Computed values

gaseous AlMe(NMe2)2⁻, doublet, anion of: bis(dimethylamido)(methyl)aluminium
functional: ωB97X-D3(BJ)
remark: the ion is at best metastable
Hirshfeld partial charge on aluminum: 0.15 e
methyl ligand Hirshfeld charge q(Me): -0.34 e
min. Hirshfeld charge, single NMe2 ligand: -0.42 e
highest sum of Hirshfeld atomic charges within one dimethylamido ligand: -0.39 e
net Hirshfeld spin population at the Al site: 0.70
Hirshfeld spin population on the methyl ligand: 0.10